Simulation summary

formula & symmetry & case & functional & remark & result \\
\hline
amorphous In-Ga-Zn-O (In:Ga:Zn = 1:2:1) & - & Ga atom (bonded to 4 O and 1 H; to 4 O without the defect; 1.81 Å from the defect) at interstitial H (charge -1; as H on metal; nearest metals In at 1.7 Å, Ga at 1.8 Å, Ga at 2.5 Å, Zn at 3.1 Å and Ga at 3.4 Å) & r²SCAN & such values missed their lab check; a learned potential made the glass; usually not the lowest form at this charge; includes a lasting rearrangement of the glass & ⁷¹Ga quadrupolar coupling constant C_Q 18.2 MHz; electric field gradient asymmetry parameter 0.35 \\
[MnI(H2O)5]+ in aqueous media & - & high-spin octahedral, S = 5/2 & ωB97M-V/SMD//B3LYP-D4 with no outer waters & - & HOMO eigenvalue -8.678 eV; lowest unoccupied MO energy (orbital may be spatially diffuse) 0.382 eV; solvation energy from a continuum solvent model -356.7 kJ/mol; dipole moment about the center of mass 17.55 D \\
dissociation of adsorbed cyclo[CH(CH3)CH2CH2CH2CH2] into cyclo[C(CH3)CH2CH2CH2CH2]* and H* on Hf/N-terminated HfN(100) & - & - & optB88-vdW//rev-vdW-DF2 & the same calculation in rev-vdW-DF2 missed its lab check & activation energy (Ea) relative to the adsorbed reactant state 1.57 eV; transition-state energy referenced to the vapor-phase reactant 0.86 eV \\
Si_2O≡Si dangling bond near the Si(001)/HfSiO4 interface & - & 0.7 Å into the Si from interface 1, the upper (001) face of Si against HfSiO4, total charge 0, reaction: Si-H + H′2 → Si-H′ + HH′ & HISS & one path at one site in one model; the same calculation in HSE06 missed its lab check & initial-state energy EIS referenced to the isolated neutral passivated dangling bond and H2(g) 0.23 eV; transition-state energy relative to the isolated neutral passivated site and gas-phase H2 2.47 eV \\
additional Cl atom in a-Ti37Al27C36 & - & over-barrier hopping only, averaged over simulation cells & r2SCAN + harmonic transition-state theory & not checked against measurements; a site's energy may be too low, if the glass itself settled; a most stable site has a host atom moved to another place, and a lower one may have been missed; mostly host atoms move at a saddle, so the prefactor is poor; the glass itself settled at a site, which makes this unsure; for H in metallic glasses such barriers are mostly above the measured ones; a learned potential made the glass; may be off by several orders of magnitude & log10 of the diffusion coefficient in m²/s at 25 °C -52.4; log10 of the diffusion coefficient in m²/s at 100 °C -43.2; log10 of the diffusion coefficient in m²/s at 400 °C -27.1 \\
the reaction Rh(hfac)(CO)2* → Rh(CO)2* + hfac* on Rh(111) precovered with 2.5 CH3 per nm² & - & 1.57 nm² cell, hfac: hexafluoroacetylacetonate & r2SCAN+rVV10//rev-vdW-DF2 & the same calculation in rev-vdW-DF2 missed its lab check on clean surfaces' barriers; the barrier may be too high, as the path starts above the reactants' lowest state; the search may have missed a lower arrangement of the layer; the slab's lower magnetic state isn't used & activation energy (Ea) relative to the adsorbed reactant state 1.12 eV; transition-state energy referenced to the vapor-phase reactant -3.15 eV; ΔEa,app (covered − clean), with gas-phase reference states 0.22 eV \\
the aqueous cleavage of the Si-N bond of Si(CH2SiH3)(OH)2-NHSiH3 (a cluster model of SiCN) by HF2⁻ with NH4⁺ & - & 3 further explicit waters, etchant at 1 mol/L, its parts already together, associative path & ωB97M-V/SMD//B3LYP-D4 & this method missed its lab check & electronic energy of the reactant complex relative to the isolated reactants -46.1 kJ/mol; relative electronic energy of TS1 (Si–F bond forming, separated reactants = 0) -22.3 kJ/mol; electronic energy of the intermediate (IM, adduct) relative to the separated-reactant asymptote -73.2 kJ/mol; Eel(TS2, Si–N cleavage) − Eel(separated reactants) -71.5 kJ/mol; electronic energy of the product complex relative to the isolated reactants -88.1 kJ/mol \\
4H-SiC & P63mc & H on C's site, 4H polytype, quasi-cubic (k) C site, charge -1, H relaxed off the site, no free-carrier scattering, 1e20 defects/cm³, 300 K, relaxation-time approximation & PBEsol (partly with r2SCAN force constants) + T-matrix and Boltzmann transport & the same calculation in r2SCAN missed its lab check on dopants that give free carriers; the defect's scattering is probably a little low; from a small supercell, whose images affect the defect strongly; rough, as a distortion around the defect is nearly unstable & phonon frequency at 50% thermal conductivity accumulation 4.1 THz; phonon mean free path at 50% cumulative thermal conductivity 110 nm \\
gas-phase ligand-exchange reaction Rh(C2H5)2Cl + Zn(C2H5)2 → Rh(C2H5)3 + Zn(C2H5)Cl & - & - & r2SCAN-D4//ωB97X-D3(BJ) & not checked against measurements & enthalpy of reaction at 298 K -57.1 kJ/mol \\
a single Ag adatom at a close-packed step of Ir(100) & - & - & RPBE & the same calculation in r2SCAN+rVV10 missed its lab check on barriers & upper-terrace diffusion barrier (hopping) 0.375 eV; hop barrier for an adatom attached at the step's foot, moving along the step 0.250 eV; energy barrier for an adatom at the upper step edge to hop down to the lower terrace 0.511 eV; EES (hopping), descent saddle relative to terrace saddle 0.117 eV \\
substitutional N on the O site near the Si3N4 surface covered with SiO2 & - & distance to interface 2 = 1.4 Å, in a-SiO2, Si coordination number 2 & HSE & one site in one model; this method missed its lab check & effective U for charge state 0 1.02 eV \\
bare Ta(110) & - & Cl atom (bonded to 3 Ta of the surface) of the adsorbed product of the step TaCl5 → TaCl4* + Cl*, coverage 0.81 per nm² & PBEsol ΔSCF on r2SCAN+rVV10 geometries & its lab check passed, but had no case like this; the product may have lower forms & binding energy of the Cl 2p3/2 photoemission line (zero at the Fermi level, calibrated using one measured line) 199.83 eV \\
OH-terminated α-cristobalite SiO2(101) bearing 4.9 single Si–OH groups per square nanometer & - & C atom (in C2H4Ga; bonded to 2 H, C and Ga; one of 2 alike) of the adsorbed product of the step O-GaEt2* → O-Ga(CH2CH2)* + C2H6 (earlier: GaEt3 binds at O-H and loses Et as C2H6), coverage 0.61 × 10¹⁴ cm⁻² & r2SCAN+rVV10 & the product may have lower forms & d_C-H 1.09 Å; C–C bond length 1.60 Å; d_C-Ga 1.97 Å; vertical position with respect to the top non-H surface atom prior to adsorption 2.0 Å \\
monoclinic HfO2(001)/amorphous SiO2 stack & - & O atom (bonded to 2 Hf at 1.95 to 1.97 Å with an angle of 112°; 4.5 Å from the defect's centre; 0.3 Å into the monoclinic HfO2 from the interface) at interstitial H (charge -1; 4.1 Å into the amorphous SiO2 from the interface) in a stack & PBEsol ΔSCF on HSE06 geometries & atoms' shifts narrowly missed their lab check; one small model of the interface & O 1s core-level shift relative to the same atom in the defect-free structure -2.31 eV; initial-state contribution to the O 1s core-level shift relative to the same atom without the defect -1.63 eV; core-hole screening contribution to the O 1s shift with respect to the same atom in the absence of the defect -0.68 eV \\
Mo(N(CH3)2)4 adsorbed on Si-terminated tetragonal MoSi2(112) & - & - & optB88-vdW//rev-vdW-DF2 & the same calculation in rev-vdW-DF2 missed its lab check; some starts fell apart, so it may be short-lived & adsorption energy E_ads (negative = bound) -3.19 eV; formation energy ΔEf with respect to solid molybdenum and gaseous CH4, NH3 and H2 5.64 eV \\
SiCl4 adsorbed on Ni-terminated δ-Ni2Si(100) (axes b < a < c) precovered with 22.9 Ni per nm² & - & 1.05 nm² cell & rev-vdW-DF2 & - & smallest bond length between Cl of the adsorbate and Ni of the surface 2.31 Å; length of the longest Cl-Si bond within the adsorbed species 2.08 Å \\